Simulation summary

## MnAu₂(CN)₈·8H₂O (P1̄)
r2SCAN+rVV10 shifted to the HSE06 gap results
refractive index at 589 nm (at 12° from a): 1.49
refractive index at 589 nm (at 10° from b): 1.66
refractive index at 589 nm (at 26° from c): 1.72

## LaCuO3 (R-3c)
r2SCAN shifted to the HSE06 gap results
refractive index at 589 nm (across c): 4.55
refractive index at 589 nm (along c): 4.43

## Rb2PbNp2Se6 (C2/m)
r2SCAN+rVV10 shifted to the HSE06 gap results
refractive index at 589 nm (nearly perpendicular to the ab plane): 2.34
refractive index at 589 nm (at 35° from a): 2.57
refractive index at 589 nm (at 35° from b): 3.02

## Ca2HgAsP (Cmc21)
r2SCAN shifted to the HSE06 gap results
refractive index at 589 nm (along a): 3.72
refractive index at 589 nm (along b): 3.86
refractive index at 589 nm (along c): 3.77

## TlBaScF6 (P312)
r2SCAN shifted to the HSE06 gap results
refractive index at 589 nm (across c): 1.60
refractive index at 589 nm (along c): 1.58

## CaTi₄O₉ (P4/n)
r2SCAN shifted to the HSE06 gap results
refractive index at 589 nm (across c): 1.97
refractive index at 589 nm (along c): 2.24

## Rb₄HI₂Cl (P2/m)
r2SCAN+rVV10 shifted to the HSE06 gap results
refractive index at 589 nm (along a): 1.68
refractive index at 589 nm (along b): 1.69
refractive index at 589 nm (perpendicular to the ab plane): 1.70

## C₁₀H₁₄MnO₉ (P1̄)
r2SCAN+rVV10 shifted to the HSE06 gap results
refractive index at 589 nm (at 51° from c): 1.51
refractive index at 589 nm (at 39° from c): 1.76
refractive index at 589 nm (at 46° from a): 1.77